At the harmonic transition-state theory on rev-vdW-DF2 level, SiH₃* → SiH₂* + H* on Rh(111) (remark: this method missed its lab check on barriers; a bond is so stretched that an adsorbate may be little more than its pieces; no saddle, as the path falls straight to the products; a reactant or product has no intact minimum; further bonds break past the saddle) shows a log10(k_rev/s⁻¹) at 300 °C, per site at unit coverages of 6.3.
According to harmonic transition-state theory on RPBE//rev-vdW-DF2, Mo(NH)(CO)₂* → Mo(CO)₂* + NH* on the Mo/N-terminated β-Mo₂N(001) surface (remark: the surface itself rearranges) has a log10(k_rev/s⁻¹) at 300 °C, per site at unit coverages of 4.0.
At the harmonic transition-state theory on rev-vdW-DF2 level, C2* → 2 C* on the Al/Co-terminated CoAl(110) surface (remark: this method missed its lab check on barriers; the saddle has no imaginary mode on a rigid slab; the surface itself rearranges) shows a log10(k_rev/s⁻¹) at 300 °C, per site at unit coverages of 1.4.
At the harmonic transition-state theory on optB88-vdW//rev-vdW-DF2 level, MoO₂(C₂H₅)I* → MoO₂I* + C₂H₅* on Mo(110) (remark: the same calculation in rev-vdW-DF2 missed its lab check on barriers; a bond is so stretched that an adsorbate may be little more than its pieces) shows a log10(k_rev/s⁻¹) at 300 °C, per site at unit coverages of 5.3.
According to harmonic transition-state theory on r²SCAN+rVV10//rev-vdW-DF2, Al(CH₃CH(CH₂)CH₃)2* + CuCl* → Al(CH₃CH(CH₂)CH₃)2Cl* + Cu* on the Al-terminated θ-CuAl₂(001) surface (remark: the same calculation in rev-vdW-DF2 missed its lab check on barriers; the surface itself rearranges; the saddle has no imaginary mode on a rigid slab) has a log10(k_rev/s⁻¹) at 300 °C, per site at unit coverages of 5.2.
At the harmonic transition-state theory on RPBE//rev-vdW-DF2 level, SiFI₃(ads) → SiFI₂(ads) + I(ads) on Si-terminated NbSi₂(101̄2) shows a log10(k_rev/s⁻¹) at 300 °C, per site at unit coverages of 0.6 and a common logarithm of the reaction probability per molecule striking the surface from the gas at 300 °C of -8.2.
According to harmonic transition-state theory on optB88-vdW//rev-vdW-DF2, the surface step Ti(CH₃)Cl₃* + SiCl₃* → Ti(CH₃)Cl₂* + SiCl₄* on the silicon-terminated (111) face of C54 TiSi₂ (remark: the same calculation in rev-vdW-DF2 missed its lab check on barriers; a pose that displaces a surface atom is lower; only an estimate, as no saddle converged) has a log10(k_rev/s⁻¹) at 300 °C, per site at unit coverages of 9.5.
At the harmonic transition-state theory on optB88-vdW//rev-vdW-DF2 level, the reaction HBr* + O* → OH* + Br* on Si-terminated hexagonal MoSi2(10-11) (remark: the same calculation in rev-vdW-DF2 missed its lab check on barriers; the surface itself rearranges) shows a log10(k_rev/s⁻¹) at 300 °C, per site at unit coverages of 1.8.
At the harmonic transition-state theory on rev-vdW-DF2 level, *SiCl₂N(CH₃)₂ → *SiClN(CH₃)₂ + *Cl on the Ni/Si-terminated NiSi(111) facet (remark: this method missed its lab check on barriers; the surface itself rearranges) shows a log10(k_rev/s⁻¹) at 300 °C, per site at unit coverages of 0.5.
According to harmonic transition-state theory on optB88-vdW//rev-vdW-DF2, the surface reaction TiI₄* + AlCl₂* → AlCl₂I* + TiI₃* on the Al-terminated γ-TiAl(110) surface (remark: the same calculation in rev-vdW-DF2 missed its lab check on barriers; DFT didn't follow the whole path) has a log10(k_rev/s⁻¹) at 300 °C, per site at unit coverages of 0.1.
According to harmonic transition-state theory on RPBE//rev-vdW-DF2, the reaction SiCl3N(C(CH3)(NCH(CH3)2))(CH(CH3)2)* → iPr-amd* + SiCl3* on Co/Si-terminated CoSi(100) (iPr-amd: N,N'-diisopropylacetamidinate) (remark: only an estimate, as no saddle converged; further bonds break past the saddle) has a log10(k_rev/s⁻¹) at 300 °C, per site at unit coverages of -20.0 and a common logarithm of the reaction probability per molecule striking the surface from the gas at 300 °C of -31.6.
According to harmonic transition-state theory on optB88-vdW//rev-vdW-DF2, SiH₃OH* → SiH₂OH* + H* on Ru(0001) (remark: the same calculation in rev-vdW-DF2 missed its lab check on barriers; a bond is so stretched that an adsorbate may be little more than its pieces; it probably has a faster way to split; no saddle was found on the path; a reactant or product has no intact minimum) has a log10(k_rev/s⁻¹) at 300 °C, per site at unit coverages of 8.3.